Computed values

When ordered FeSi1.5Ge2.5As1.5P2.5 (P1, no. 1) is calculated with PET-OMat-S (machine-learned potential), the heat of formation is -0.13 eV per atom.
When Sr2PtIn6(10-10) (P-3m1, no. 164) (11.2 Å thin film) is calculated with r2SCAN+SOC, the theoretical band gap E_g is 0.00 eV.
We ran DFT-HSE06 on CaSn2(11-20) (R-3m, no. 166) (11.1 Å thin film) (remark: doubtful: it includes the strain energy of another functional's geometry) and found that its surface formation energy is 0.84 J/m2.
When Ti7Cr6(10-11) (R-3m, no. 166) (8.2 Å thin film) is calculated with DFT-HSE06, the work function is 3.70 eV.
When Ca2Rh(1 1 1) (Fm-3m, no. 225) (7.9 Å thin film) is calculated with DFT-PBEsol, the near-Fermi-level density of states (DOS, window half-width ≈ 0.2 eV) is 0.795 states/eV per atom.
We ran r2SCAN+SOC on the (110) surface of HfPd2Ag (P4/mmm) (4.8 Å film) and found that its surface formation energy is 1.41 J/m2.
We ran SOGGA on Ti8RuIr15Al8 (I-4m2) and found that its near-Fermi-level density of states (DOS, window half-width ≈ 0.4 eV) is 0.285 states/eV per atom.
We ran r2SCAN+D3(BJ) on Ag4SiSe4(0 1 0) (Cm, no. 8) (8.8 Å thin film) and found that its IP is 5.66 eV.
We ran PET-OMat-S (machine-learned potential) on TaNiGa (I4mm, no. 107) and found that its bulk elastic modulus is 177 GPa.
When YCoAl5 (P4/mmm) is calculated with DFT-PBEsol, the elastic stiffness coefficient c33 is 214.2 GPa, the elastic stiffness coefficient c44 is 69.79 GPa and the Voigt-Reuss-Hill Poisson ratio ν_VRH is 0.198.
When FePtNi2(1 0 0) (I-4m2, no. 119) (7.3 Å thin film) is calculated with DFT-HSE06 (remark: doubtful: it includes the strain energy of another functional's geometry), the surface formation energy is 1.97 J/m2.
When ZrCoGe (Pnma) is calculated with DFT-PBEsol, the near-Fermi-level density of states (DOS, window half-width ≈ 0.4 eV) is 0.726 states/eV per atom.
We ran DFT-r2SCAN on Fe7Si(1 0 0) (I4/mmm, no. 139) (9.8 Å thin film) and found that its magnetic moment is 2.16 Bohr magnetons per atom.
We ran DFT-HSE06 on Fe5CoPt4(1 1 0) (Pmmm, no. 47) (8.6 Å thin film) (remark: doubtful: the run may have ended in a false, metastable or unconverged electronic or spin state) and found that its near-Fermi-level density of states (DOS, window half-width ≈ 0.2 eV) is 0.249 states/eV per atom, its spin polarization near the Fermi level is -19.93 % and its maximum atom-resolved spin moment is 3.624 Bohr magnetons.
We ran HSEsol on Sc2MnRh3(1 0 0) (Cmmm, no. 65) (6.5 Å thin film) and found that its magnetic moment is 0.80 Bohr magnetons per atom.
We ran DFT-HSE06 on NiSe2(1 1 0) (I41/amd, no. 141) (9.7 Å thin film) and found that its theoretical band gap E_g is 0.00 eV.
When a Hg dopant on an In site (next to 2 N) in In5NAs4 (Imm2, no. 44) (sublattice concentration 1/15) is calculated with r2SCAN+rVV10, the near-Fermi-level density of states (DOS, window half-width ≈ 0.4 eV) is 0.260 states/eV per atom.
When Mo3PtSeS3Te4 (R3m, no. 160) is calculated with DFT-r2SCAN, the near-Fermi-level density of states (DOS, window half-width ≈ 0.4 eV) is 0.316 states/eV per atom and the mixing enthalpy with respect to R3m Mo3PtS4Te4 and R3m Mo3PtSe4Te4 is 10.05 meV atom⁻¹.
We ran WC on BaMgSnAs2(1 0 0) (Cmc21, no. 36) (9.1 Å thin film) and found that its electron affinity is 2.41 eV.
We ran optB88-vdW on Pt2CuAl (Pmmm, no. 47) and found that its near-Fermi-level density of states (DOS, window half-width ≈ 0.4 eV) is 0.247 states/eV per atom.
When a neutral Ni vacancy defect (site 1 of 3) in Ru2CoNi3Al6 (P3m1, no. 156) (36-atom supercell, elemental reference states) is calculated with r2SCAN+rVV10, the energy of formation is 0.83 eV.
We ran DFT-PBEsol on neutral Mg on the Cd site in ordered Mg0.5Cd0.5Te (Pmn21, no. 31) (32-atom supercell, elemental reference states) and found that its energy of formation is -0.89 eV.
We ran DFT-HSE06 on a (10-10)-oriented slab of Mg3La3PdIn2 (~13 Å thick, indexed on the ordered crystal's axes, outermost In replaced by Sn) and found that its near-Fermi-level density of states (DOS, window half-width ≈ 0.2 eV) is 0.705 states/eV per atom.
When ordered Cd0.5Zn0.5GeO3 (C2/c, no. 15) is calculated with DFT-HSE06, the theoretical band gap E_g is 3.94 eV.